Within r2SCAN, tetragonal Au4PtMg2 (I4/mmm, #139) is found to have an ε″ (interband, 0.5 eV) of 52, an ε″ (interband, 0.75 eV) of 43, an ε″ (interband, 1 eV) of 51, an ε″ (interband, 1.25 eV) of 45, an ε″ (interband, 1.5 eV) of 41 and an ε″ (interband, 2 eV) of 19.
orthorhombic Sn2Se2S (Immm, #71) was studied in r2SCAN+rVV10, where its ε″ (interband, 0.5 eV) equals 14, its ε″ (interband, 0.75 eV) equals 12, its ε″ (interband, 1 eV) equals 8.6, its ε″ (interband, 1.25 eV) equals 6.1, its ε″ (interband, 1.5 eV) equals 7.0 and its ε″ (interband, 2 eV) equals 13.
hexagonal Pt2Mg4GeSi (P-6m2, #187) was studied in r2SCAN, where its ε″ (interband, 0.5 eV) equals 16, its ε″ (interband, 0.75 eV) equals 13, its ε″ (interband, 1 eV) equals 11, its ε″ (interband, 1.25 eV) equals 12, its ε″ (interband, 1.5 eV) equals 13 and its ε″ (interband, 2 eV) equals 19.
Within r2SCAN, La2Ru (Pnma) is found to have an ε″ (interband, 0.5 eV) of 60, an ε″ (interband, 0.75 eV) of 42, an ε″ (interband, 1 eV) of 29, an ε″ (interband, 1.25 eV) of 28, an ε″ (interband, 1.5 eV) of 24 and an ε″ (interband, 2 eV) of 21.
Within r2SCAN, orthorhombic TiHfC (Pmmn, #59) is found to have an ε″ (interband, 3 eV) of 11 and an ε″ (interband, 5 eV) of 11.
Within r2SCAN, monoclinic Mo5C2 (C2/c, #15) is found to have an ε″ (interband, 3 eV) of 24 and an ε″ (interband, 5 eV) of 11.
VNi9Ga2 (P4/mmm) was studied in r2SCAN, where its ε″ (interband, 0.5 eV) equals 49, its ε″ (interband, 0.75 eV) equals 65, its ε″ (interband, 1 eV) equals 75, its ε″ (interband, 1.25 eV) equals 72, its ε″ (interband, 1.5 eV) equals 58 and its ε″ (interband, 2 eV) equals 31.
Within r2SCAN, Ca4YPd5 (P4/mmm) is found to have an ε″ (interband, 3 eV) of 5.2 and an ε″ (interband, 5 eV) of 4.6.
cubic ZnRhRuMn (F-43m, #216) was studied in r2SCAN, where its ε″ (interband, 3 eV) equals 22 and its ε″ (interband, 5 eV) equals 6.2.
hexagonal GaMgY (P-62m, #189) was studied in r2SCAN, where its ε″ (interband, 3 eV) equals 12 and its ε″ (interband, 5 eV) equals 7.5.
orthorhombic RhBaAs2 (Cmcm, #63) was studied in r2SCAN, where its ε″ (interband, 3 eV) equals 7.3 and its ε″ (interband, 5 eV) equals 7.9.
Within r2SCAN, tetragonal Au2LaGe2 (P4/nmm, #129) is found to have an ε″ (interband, 3 eV) of 13 and an ε″ (interband, 5 eV) of 7.0.
cubic GaPdRhNi (F-43m, #216) was studied in r2SCAN, where its ε″ (interband, 0.5 eV) equals 47, its ε″ (interband, 0.75 eV) equals 26, its ε″ (interband, 1 eV) equals 28, its ε″ (interband, 1.25 eV) equals 29, its ε″ (interband, 1.5 eV) equals 25 and its ε″ (interband, 2 eV) equals 27.
Within r2SCAN, rhombohedral Pt6PdLa2B (R-3m, #166) is found to have an ε″ (interband, 3 eV) of 12 and an ε″ (interband, 5 eV) of 7.7.
Within r2SCAN, LaRh2Al10 (Cmcm) is found to have an ε″ (interband, 3 eV) of 19 and an ε″ (interband, 5 eV) of 9.4.
Within r2SCAN, trigonal MgBa3Te2O9 (P-3m1, #164) is found to have an ε″ (interband, 3 eV) of 0.68 and an ε″ (interband, 5 eV) of 1.3.
tetragonal Pd12NbCa3 (P4/mmm, #123) was studied in r2SCAN, where its ε″ (interband, 3 eV) equals 16 and its ε″ (interband, 5 eV) equals 6.9.
tetragonal Rh3Zr2Y (P4/mmm, #123) was studied in r2SCAN, where its ε″ (interband, 0.5 eV) equals 50, its ε″ (interband, 0.75 eV) equals 31, its ε″ (interband, 1 eV) equals 25, its ε″ (interband, 1.25 eV) equals 20, its ε″ (interband, 1.5 eV) equals 18 and its ε″ (interband, 2 eV) equals 12.
CaRh6Sb3As (P-6m2) was studied in r2SCAN, where its ε″ (interband, 3 eV) equals 13 and its ε″ (interband, 5 eV) equals 8.2.
monoclinic Ag2PtCa8 (C2/m, #12) was studied in r2SCAN, where its ε″ (interband, 0.5 eV) equals 70, its ε″ (interband, 0.75 eV) equals 40, its ε″ (interband, 1 eV) equals 23, its ε″ (interband, 1.25 eV) equals 16, its ε″ (interband, 1.5 eV) equals 13 and its ε″ (interband, 2 eV) equals 7.2.
orthorhombic AlRhPt2 (Cmmm, #65) was studied in r2SCAN, where its ε″ (interband, 3 eV) equals 14 and its ε″ (interband, 5 eV) equals 7.1.
cubic Pt4LaGe12 (Im-3, #204) was studied in r2SCAN, where its ε″ (interband, 3 eV) equals 22 and its ε″ (interband, 5 eV) equals 8.9.
Within r2SCAN, tetragonal CuPtLaGe2 (I-4m2, #119) is found to have an ε″ (interband, 0.5 eV) of 29, an ε″ (interband, 0.75 eV) of 24, an ε″ (interband, 1 eV) of 21, an ε″ (interband, 1.25 eV) of 13, an ε″ (interband, 1.5 eV) of 14 and an ε″ (interband, 2 eV) of 12.
monoclinic HfSc5N4 (C2/m, #12) was studied in r2SCAN, where its ε″ (interband, 3 eV) equals 5.0 and its ε″ (interband, 5 eV) equals 5.9.